DFT results

crystal & space group & theory & remark & highest-frequency Γ mode without LO–TO splitting [1/cm] \\
\hline
RhAsTe & P213 & DFT-r2SCAN & without LO-TO splitting & 245 \\